GeNi4Te7 (P3m1) | DFT-r2SCAN | formation energy from the elements: -0.2 eV atom⁻¹
Hg2Se4Si (I-4) | DFT-r2SCAN | formation energy from the elements: -0.4 eV atom⁻¹